With rev-vdW-DF2, we obtain for the band of the scissor of SiH2 bonded to Ge and Si (one mode per cell) at the reacting site after the step Si2H6(g) → Si2H5* + H* (at two bonded surface atoms (bare Ge and bare Ge)) on otherwise H-terminated Si(110) (computational cell 1.3 nm² in area) (remark: not checked against measurements; the product may have lower forms) an infrared intensity (per cell, field normal to the surface) of 7.0 km/mol.

Calculations on the band of the twist of CH2 bonded to C and Si (mixed with the rock of CH3 bonded to C; the lower in wavenumber of 2 such; one mode per cell) at the reacting site after the step O-H* + Si(nPr)Cl3 → O-Si(nPr)Cl2* + HCl on OH-terminated amorphous SiO₂ (4.1 OH nm⁻²) (computational cell 1.5 nm² in area) with PBEsol (remark: not checked against measurements; one small patch, and a learned potential made the glass; the product may have lower forms) yield an infrared intensity (per cell, field normal to the surface) of 6.5 km/mol.